{"formula": "[Cr(NO₃)(OH)(H₂O)₄]⁺ in aqueous solution", "case": "octahedral, quartet, ligand bound by 1 O; ligand, in any protonation state: nitrate", "xc": "ωB97M-V/SMD//B3LYP-D4 with no outer waters", "remark": "a structure keeps a stray imaginary mode", "WBI between Cr and the ligand's donor O": 0.37, "WBO(Cr–OH)": 0.70, "minimum chromium–water Wiberg bond index": 0.27, "Cr–H₂O Wiberg bond order (highest value)": 0.33}